Simulation summary

Calculations on a single Sn atom adsorbed at the B step edge (triangular microfacet) of Hf(0001) with transition-state theory on r2SCAN+rVV10 with PBEsol's prefactor (remark: this method missed its lab check on barriers; the program warned about an electronic state; the slab's magnetism may be an artefact; the prefactor is assumed, and may be tenfold off; only a scale, as the barrier is under 3 kT) yield a per-path rate constant for interlayer exchange down the step at 250 °C of 9.4e+10 s⁻¹ and a per-path rate constant for interlayer exchange down the step at 400 °C of 1.8e+11 s⁻¹.
With LAK on r2SCAN geometries, we obtain for an O atom (bonded to 2 In and 1 Ga; 3.02 Å from the defect) at interstitial H (charge +1; as a hydroxyl; nearest metals Ga at 2.6 Å, In at 2.7 Å, In at 2.8 Å, In at 2.8 Å and Ga at 3.1 Å) in a-InGaO (In:Ga = 2:1) (remark: such values missed their lab check; a learned potential made the glass) a nuclear quadrupole coupling constant C_Q of ¹⁷O of 2.85 MHz.
Calculations on Hg replacing Sn in tetragonal rutile tin dioxide (charge 0, spin 1, about D2h symmetry, nucleus: O with 3 Sn at 2.06 to 2.07 Å, 4.68 Å from the atom with the most spin, mean of 2 alike) with hybrid DFT (HSE06) yield an atomic p spin population ρp (PAW sphere) of 0.023 electrons.
With HSE06 on r2SCAN+rVV10 geometries, we obtain for rock salt AlN with B on 4.17% of the cation sites and Y on 4.17% of the cation sites (stress-free, one quasi-random Al44B2Y2N48 cell) (remark: this method missed its lab check) a calculated bandgap energy (counting any defect levels) of 4.62 eV.